Calculated properties

## ordered In₀.₅Ga₀.₅N (Pmc2₁)
GGA-PBEsol results
lattice constant a: 3.339 Å
lattice constant b: 5.844 Å
lattice constant c: 5.451 Å
density: 6.637 g/cm³
mean distance to the nearest neighbour: 1.998 Å
mean distance from Ga to its 4 nearest neighbours: 1.962 Å

## cubic SrTiO3 (Pm-3m)
GGA-PBEsol results
remark: doubtful
hole mass (harmonic mean over directions): 1.124 m_e

## MoTe2, sheet, two layers, turned 180°, Te over a hollow
LDA+SOC results
calculated smallest direct gap: 1.027 eV

## InGaAl₂P₄ (Pm), 2 + 2 superlattice
GGA-PBEsol results
hole mass (harmonic mean over directions): 0.344 m_e

## ordered In₀.₅Ga₀.₅S, two-dimensional (2D) nanosheet, two layers, parallel, S over In
HSE06@PBE results
calculated smallest direct gap: 2.224 eV

## SnGe₃S₂TeSe (Pm), 1 + 1 superlattice
HSE06 results
calculated band gap: 0.7 eV

## Bi₂ScAlO₆ (R3), 1 + 1 superlattice
GGA-PBEsol results
density: 7.947 g/cm³
mean distance to the nearest neighbour: 2.019 Å
lattice constant a: 5.543 Å
lattice constant c: 13.80 Å
mean distance from Al to its 6 nearest neighbours: 1.931 Å
mean distance from Sc to its 6 nearest neighbours: 2.099 Å

## HfZrTi₂N₄ (P2/m), 2 + 2 superlattice
r2SCAN+rVV10 results
remark: doubtful: it includes the strain energy of another functional's geometry
formation energy: -2.0 eV/atom

## MoWN2 (P3m1), 4 + 4 superlattice
SevenNet-0 (machine-learned potential) results
volume: 10 Å³/atom

## WSiGe (P4/mmm), 1 + 1 superlattice
GGA-PBE results
volume: 15 Å³/atom

## Cd₃ZnS₂TeSe (Pm), 2 + 2 superlattice
GGA-PBE results
density: 5.037 g/cm³
mean distance to the nearest neighbour: 2.548 Å
lattice constant a: 7.047 Å
lattice constant b: 4.259 Å
lattice constant c: 14.79 Å
β of the conventional cell: 90.00 °

## LaScTa₂O₈ (Cm)
r2SCAN+D3(BJ)-ATM results
remark: doubtful
mean electron effective mass: 1.59 m_e

## Ru₂SiP (Pmc2₁)
SevenNet-l3i5 (machine-learned potential) results
bulk modulus: 121 GPa

## Ag₃Au₃Sn₂ (P-6m2)
r²SCAN results
remark: doubtful: the average over energy may be far from the value at the Fermi level itself, and can even change the other way
density of states within about 0.4 eV of the Fermi level: 0.265 states/eV per atom

## ZrSSe, two-dimensional (2D) nanosheet, two layers, parallel, S over Se
LDA results
remark: doubtful
electron affinity: 5.6 eV

## cadmium(II) chloride, two-dimensional (2D) nanosheet, two layers, parallel, Cl over Cd
HSE06 results
electron affinity: 3.8 eV

## Fe₄Co (I4/m)
SevenNet-l3i5 (machine-learned potential) results
formation energy: -0.1 eV/atom

## CrSiMo₂N₄ (P-6m2), 1 + 1 superlattice
GGA-PBEsol results
density of states within about 0.4 eV of the Fermi level: 0.488 states/eV per atom

## AlVSe4 (P2/m)
r²SCAN results
net magnetic moment: 0.1 μB/atom

## CoNiCu₂ (P4mm)
PET-OMat-S (machine-learned potential) results
elastic constant C44: 98.79 GPa
Poisson's ratio (Hill average): 0.316
longitudinal speed of sound in a polycrystal: 5.367 km/s
transverse speed of sound in a polycrystal: 2.781 km/s
elastic Debye temperature: 413.1 K

## GeBi₂SeTe₃, two-dimensional (2D) nanosheet, two layers, parallel, Te over Bi
rev-vdW-DF2 results
lattice constant a: 4.257 Å
mean distance to the nearest neighbour: 2.998 Å
height between the outermost atoms: 25.25 Å
spacing of the two layers' centres: 14.22 Å

## TiSnO₄ (Cmmm), 3 + 3 superlattice
MACE-MPA-0 (machine-learned potential) results
volume: 12 Å³/atom

## YInN2 (R-3m)
GGA-PBE results
remark: doubtful: it includes the strain energy of another functional's geometry
formation energy: -0.7 eV/atom

## hcp Pd (P63/mmc)
MS2 results
density of states within about 0.4 eV of the Fermi level: 1.726 states/eV per atom